DFT results

According to DD-RSH-CAM with spin-orbit coupling, ZnIn2SnP4 [I-4] has an offset of the lowest direct gap above the band gap calculated with DD-RSH-CAM of 0.00 eV.
According to DD-RSH-CAM with spin-orbit coupling, Ca4Bi2O [I4/mmm] has an offset of the lowest direct gap above the band gap calculated with DD-RSH-CAM of 0.34 eV.
At the DD-RSH-CAM with spin-orbit coupling level, YInSe2 [R-3m] shows an offset of the lowest direct gap above the band gap calculated with DD-RSH-CAM of 0.90 eV.
According to DD-RSH-CAM with spin-orbit coupling, AuScS2 [R-3m] has an offset of the lowest direct gap above the band gap calculated with DD-RSH-CAM of 0.98 eV.
At the DD-RSH-CAM with spin-orbit coupling level, Cu2MgIn2S5 [Cm] shows an offset of the lowest direct gap above the band gap calculated with DD-RSH-CAM of 0.00 eV.
According to DD-RSH-CAM with spin-orbit coupling, SrCdZn2S4 [I-42m] has an offset of the lowest direct gap above the band gap calculated with DD-RSH-CAM of 0.00 eV.
According to DD-RSH-CAM with spin-orbit coupling, Ga2TeS2 [I41md] has an offset of the lowest direct gap above the band gap calculated with DD-RSH-CAM of 0.00 eV.
According to DD-RSH-CAM with spin-orbit coupling, cubic BaSnO3 [Pm-3m] has an offset of the lowest direct gap above the band gap calculated with DD-RSH-CAM of 0.33 eV.